Computed values

| compound | space group | method | transverse speed of sound in a polycrystal [km/s] | elastic Debye temperature [K] |
|---|---|---|---|---|
| La2Lu2SiGeO | Cmmm, no. 65 | SevenNet-l3i5 (machine-learned potential) | 2.101 | 246.3 |